TiMn<sub>2</sub> Laves phase, biaxially strained by +1.2% in the (0001) plane | PBEsol | density of states within about 0.4 eV of the Fermi energy 1.355 states/eV per atom | degree of spin polarisation around E<sub>F</sub> 7.65 % | highest spin magnetic moment among all atomic sites 0.376 Bohr magnetons